{"formula": "Mg2Mn2N", "sg": "Cmmm, orthorhombic", "xc": "PBE", "density of states N(E) averaged over approximately EF ± 0.4 eV [states/eV per atom]": 0.652, "highest spin magnetic moment among all atomic sites [μ_B]": 3.724}